Simulation summary

DFT-r2SCAN run on amorphous InGaZnO4 (a-InGaZnO4), O atom (bonded to 2 In and 1 Ga; 3.34 Å from the defect) at an O vacancy holding one H (charge -1; as H on metal; the missing O was bonded to 3 In and 1 Ga; nearest metals Ga at 1.5 Å, Zn at 1.9 Å, Ga at 2.2 Å, Zn at 3.2 Å and Ga at 3.3 Å) (remark: such values missed their lab check; a learned potential made the glass; metals trap two of the electrons, and in HSE06 such forms are almost never as stable as charge +1) finished: ¹⁷O quadrupole coupling C_Q (eQV_zz/h) = 5.37 MHz, asymmetry parameter η of the electric field gradient tensor = 0.52
DFT-r2SCAN run on amorphous multicomponent oxide with In, Ga and Zn cations in a mole ratio of 1:3:2, O atom (bonded to 2 Ga and 1 Zn; 2.48 Å from the defect) at an O vacancy holding one H (charge -1; as H on metal; the missing O was bonded to 1 In and 3 Ga; nearest metals Ga at 1.8 Å, Ga at 2.2 Å, In at 2.2 Å, Ga at 2.4 Å and Ga at 3.0 Å) (remark: such values missed their lab check; a learned potential made the glass; metals trap two of the electrons, and in HSE06 such forms are almost never as stable as charge +1; includes a lasting rearrangement of the glass; the sign means little, as η is near 1) finished: ¹⁷O quadrupole coupling C_Q (eQV_zz/h) = 5.28 MHz, asymmetry parameter η of the electric field gradient tensor = 0.94
LAK on r2SCAN geometries run on amorphous multicomponent oxide with In, Ga and Zn cations in a mole ratio of 10:1:1, O atom (bonded to 3 In and 1 Ga; 2.72 Å from the defect) at interstitial H (charge -1; as a hydroxyl; nearest metals In at 2.6 Å, Ga at 2.6 Å, Ga at 2.8 Å, In at 2.8 Å and In at 3.1 Å) (remark: such values missed their lab check; a learned potential made the glass; it may ionize in a larger cell; metals trap two of the electrons, and in HSE06 such forms are almost never as stable as charge +1; includes a lasting rearrangement of the glass) finished: ¹⁷O quadrupole coupling C_Q (eQV_zz/h) = -2.35 MHz
HSE06 on r2SCAN geometries run on amorphous multicomponent oxide with In, Ga and Zn cations in a mole ratio of 1:1:4, O atom (bonded to 1 In, 1 Ga and 1 Zn; 1.85 Å from the defect) at interstitial H (charge -1; as a hydroxyl; nearest metals Ga at 2.5 Å, Zn at 2.6 Å, Zn at 2.6 Å, In at 2.6 Å and Zn at 2.7 Å) (remark: such values missed their lab check; a learned potential made the glass; it may ionize in a larger cell; metals trap two of the electrons, and in HSE06 such forms are almost never as stable as charge +1) finished: ¹⁷O quadrupole coupling C_Q (eQV_zz/h) = 4.11 MHz
r2SCAN with semicore states run on amorphous In-Ga-Zn oxide (In:Ga:Zn = 2:1:1), O atom (bonded to 3 In and 1 Zn at 1.97 to 2.48 Å), defect-free, quenched sample 4 (remark: such values missed their lab check; a learned potential made the glass) finished: ¹⁷O quadrupole coupling C_Q (eQV_zz/h) = -2.61 MHz
DFT-r2SCAN run on amorphous multicomponent oxide with In, Ga and Zn cations in a mole ratio of 1:4:1, O atom (bonded to 3 Ga; 3.47 Å from the defect) at an O vacancy holding one H (charge +1; as H on metal; the missing O was bonded to 1 In and 2 Ga; nearest metals Ga at 1.9 Å, In at 2.5 Å, Ga at 2.9 Å, Ga at 2.9 Å and Ga at 3.3 Å) (remark: such values missed their lab check; a learned potential made the glass) finished: ¹⁷O quadrupole coupling C_Q (eQV_zz/h) = 4.97 MHz, asymmetry parameter η of the electric field gradient tensor = 0.51
HSE06 on r2SCAN geometries run on amorphous In-Ga-Zn oxide (In:Ga:Zn = 2:2:1), O atom (neighbours Ga at 1.92 Å (which has 4 O), In at 2.15 Å (6 O), In at 2.36 Å (6 O), In at 2.39 Å (6 O); 2.35 Å from the defect) at interstitial H (charge -1; as H on metal; nearest metals Ga at 1.5 Å, Ga at 2.5 Å, In at 2.6 Å, In at 3.0 Å and In at 3.1 Å) (remark: such values missed their lab check; a learned potential made the glass; usually not the lowest form at this charge; includes a lasting rearrangement of the glass) finished: ¹⁷O quadrupole coupling C_Q (eQV_zz/h) = 3.24 MHz, asymmetry parameter η of the electric field gradient tensor = 0.71
DFT-r2SCAN run on non-crystalline In-Ga oxide of metal composition In:Ga = 1:2, O atom (bonded to 3 Ga; 2.88 Å from the defect) at an O vacancy (charge +2; the missing O was bonded to 1 In and 2 Ga; nearest metals Ga at 2.1 Å, In at 2.1 Å, Ga at 2.2 Å, Ga at 2.6 Å and Ga at 3.4 Å) (remark: such values missed their lab check; a learned potential made the glass; includes a lasting rearrangement of the glass) finished: ¹⁷O quadrupole coupling C_Q (eQV_zz/h) = 4.42 MHz, asymmetry parameter η of the electric field gradient tensor = 0.46